Crystal & Space group & System & Method & Result \\
\hline
cubic Al & Fm-3m & pair of substitutional titanium (replacing aluminum) and interstitial hydrogen atoms, 108-site supercell, pair separation 1.79 Å, 4 common host neighbors, H coordinated by 5 Al & r²SCAN & minimum H-Al distance 2.03 Å \\
interstitial H at the Σ3 (112)[1-10] symmetric tilt grain boundary in L12 Al3Sc & - & segregant areal density 1.22 nm^-2 & r²SCAN & minimum H-Al distance 1.85 Å; minimum H-Sc distance 1.95 Å; H solute Bader net charge -0.89 e; additional expansion perpendicular to the boundary plane vs. the clean boundary 0.04 Å \\